First-principles data

When the conversion of adsorbed Al(CH3)2Cl and adsorbed IrF6 into adsorbed Al(CH3)2ClF and adsorbed IrF5 on Al/Ir-terminated IrAl(110) is calculated with harmonic transition-state theory on rev-vdW-DF2 (remark: this method missed its lab check on barriers; further bonds break past the saddle), the log10 of the site-normalized backward rate constant in s⁻¹ at unit coverages, 300 °C is -10.8.
When a C atom (in C8H11O2Si; bonded to 3 H and O; one of 2 alike) of the adsorbed product of the step N-H* + SiPh(OMe)3 → N-SiPh(OMe)2* + MeOH on β-Si3N4(0001) surface with 6.0 NH2 and 6.0 NH groups per nm² (coverage 0.67 × 10¹⁴ cm⁻²) is calculated with PBEsol ΔSCF on r2SCAN+rVV10 geometries (remark: its lab check passed, but had no case like this; the product may have lower forms), the EB(C 1s) (adsorbate-free surface E_vac = 0, calibrated to one experimental line) is 290.59 eV.
When an O atom in an interstitial site of the asymmetric 77° (9 -5 -4 -3)/(-3 8 -5 -7) GB in hcp Ru (site no. 47 of 116 in order of increasing energy from a machine-learning potential, 1.09 solutes per nm²) is calculated with RPBE (remark: not checked against measurements), the solute energy relative to that at its most favourable site in bulk Ru (negative values indicate a segregation tendency) is -0.96 eV.
We ran rev-vdW-DF2 on the (210) face of rhodium aluminide (space group Pm-3m, No. 221) (outer planes as cut: Rh/Al/Rh/Al at depths of 0.0/0.7/1.3/2.0 Å) (remark: not checked against measurements) and found that its surface energy σ (at mid-range chemical potentials) is 2.6 J/m^2, its surface energy σ (Al-poor limit) is 2.2 J/m^2 and its surface energy σ (Al-rich limit) is 3.0 J/m^2.